First-principles data

Ni$_2$PtSc$_3$ in P4/mmm, no. 123
functional: MACE-MPA-0 (machine-learned potential)
remark: without LO-TO splitting
highest zone-center phonon frequency: 224 cm-1

Al$_2$In$_3$NP$_4$(010) slab in Cm, no. 8, film thickness 5.9 Å
functional: HSE12+SOC
electron affinity: 4.21 eV

In$_5$P$_3$Sb$_2$ in C2, no. 5, neutral P-site vacancy (site 2 of 2), 40-atom simulation cell, with respect to the elemental phases
functional: AM05
remark: doubtful: it includes the strain energy of another functional's geometry
formation energy: 1.83 eV

SnGa$_5$Ba$_5$ in P$\bar{6}$m2, no. 187, neutral interstitial Ba, 33-atom simulation cell, with respect to the elemental phases
functional: r2SCAN
formation energy: 2.18 eV

Al$_2$GaIn$_2$P$_3$Sb$_2$ in C2, no. 5
functional: N12-SX
calculated band gap: 1.48 eV

Rb$_4$SSe(101) slab in P4/mmm, no. 123, film thickness 18.0 Å
functional: HISS
electron affinity: 0.83 eV

Cu$_3$Au$_2$ in P4/m, no. 83, Ag atom occupying an Au lattice site, on 1 of 12 sublattice sites
functional: PBEsol
density of states within about 0.4 eV of the Fermi level: 0.276 states/eV per atom

Zn$_2$CdMgO$_4$ in Cmmm, no. 65, neutral Cd-site vacancy, 32-atom simulation cell, with respect to the elemental phases
functional: PBEsol
formation energy: 3.83 eV

PtAg2 in P2/m
functional: PET-MAD-S 1.6 (machine-learned potential)
volume: 16.6 Å³/atom

Co$_2$NiGe$_2$(11$\bar{2}$0) slab in P$\bar{6}$m2, no. 187, film thickness 5.8 Å
functional: HSE06
remark: not the ground state
net magnetic moment: 0.76 μB/atom

Au$_4$MgBa$_2$Ge$_3$ in C222, no. 21, As atom occupying a Ge lattice site (5-fold site), on 1 of 9 sublattice sites
functional: HSE06
density of states within about 0.4 eV of the Fermi level: 0.330 states/eV per atom

Ga$_4$Au$_2$Sc$_3$ in C2/m, no. 12, Zn atom occupying a Ga lattice site (next to 1 Au and 2 Ga), on 1 of 16 sublattice sites
functional: LDA
remark: doubtful: it includes the strain energy of another functional's geometry
substitution energy: 0.19 eV

ZrBiLaSrO$_6$ in R3, no. 146
functional: SevenNet-l3i5 (machine-learned potential)
bulk modulus: 79 GPa

Sn$_3$Ti$_2$SSe$_9$ in Cm, no. 8
functional: rVV10
volume: 25.1 Å³/atom

Na2InGaSe4 in I-4
functional: PBEsol
lowest optical phonon at the zone centre (negative if imaginary): 47.85 cm⁻¹

SnFe$_2$U$_2$ in P4/mbm, no. 127, In atom occupying a Sn lattice site, 25% In substitution
functional: OFR2
remark: doubtful: the average over energy may be far from the value at the Fermi level itself, and can even change the other way
density of states within about 0.4 eV of the Fermi level: 1.315 states/eV per atom